DFT results

1. solid Zn2(C6H19N4Si)2(hmds)2 (C6H19N4Si has SMILES CN(C)[Si]([NH-])(N(C)C)N(C)C), molecular crystal, space group P21/c, 2 formula units per primitive cell: rev-vdW-DF2 average Zn–N bond length 2.028 Å, minimum intermolecular C–H distance 2.68 Å, minimum intermolecular H–H distance 2.26 Å, minimum intermolecular Si–H distance 3.29 Å